Crystal, Case, Functional, Remark, Result
otherwise clean Si(001)-2×1 under −3.0% in-plane strain, "reaction SiH3* → SiH2* + H* (decomposition of an adsorbed fragment; the group's H moves to a surface Si atom that is three or more bonds from its site, and its Si atom bonds to a surface Si atom that is two bonds from its site) at the two atoms of one dimer (Si-SiH3 and Si-H), 2.22 nm² cell", r2SCAN+rVV10, "this method missed its lab check on barriers; a state with two lone dangling bonds may have a lower, spin-polarized form", Ea 1.15 eV; reverse barrier 1.81 eV
α-cristobalite SiO2(101) with 4.9 single silanols per nm², "reaction O-ZrCl3* + H → O-ZrCl2* + HCl (ligand's removal by a hydrogen atom; following O-H* + ZrCl4 → O-ZrCl3* + HCl; the grafted Zr is bonded to one O and one OH of the surface), 1.63 nm² cell", HSE06-D3(BJ)//r2SCAN+rVV10, not checked against measurements, activation energy Ea measured from the adsorbed state 0.29 eV; E(TS) − E(separated reactants) 0.28 eV; reverse barrier height measured from the adsorbed product state 0.51 eV; overall energy barrier including desorption (largest rise from any state to a subsequent one) 0.56 eV